| Formula | Space group | Theory | Theoretical bandgap [eV] |
|---|---|---|---|
| monoclinic KOsONCl5 | P21/m | HSE06 | 2.03 |